Ag4Zn2Al3 in C2/m was studied in r2SCAN, where its 4d-projected local density of states at the Fermi level per eV per silver atom equals 0.049, its 3d-projected local density of states at the Fermi level per eV per zinc atom equals 0.008 and its 3p-projected local density of states at the Fermi level per eV per aluminum atom equals 0.34.
FeRhIrZn in F-43m was studied in r2SCAN, where its n(Zn 3d) per atom summed over filled states equals 10 and its occupied Zn 3d band center relative to the Fermi level equals -6.89 eV.
C3H7O8Yb in P-1, No. 2 was studied in r²SCAN+rVV10, where its net magnetic moment μ equals 0.1 μB per atom.
CaLaRh in R-3m was studied in r²SCAN+rVV10, where its n(La 5d) per atom summed over filled states equals 2.2, its occupied La 5d band center relative to the Fermi level equals -2.08 eV, its n(La 4f) per atom summed over filled states equals 0.2, its occupied La 4f band center relative to the Fermi level equals -2.31 eV, its n(Rh 4d) per atom summed over filled states equals 8.6 and its occupied Rh 4d band center relative to the Fermi level equals -2.53 eV.